Calculated properties

Calculations on trigonal GeV7C7Sn in P3m1, no. 156 with MACE-MPA-0 (machine-learned potential) (remark: without LO-TO splitting) yield a highest phonon wavenumber at q = 0 (without LO–TO splitting) of 625 cm-1.

Calculations on Ga3SbAs2 in P3m1 with PBE (remark: without LO-TO splitting) yield a highest phonon wavenumber at q = 0 (without LO–TO splitting) of 246 cm-1.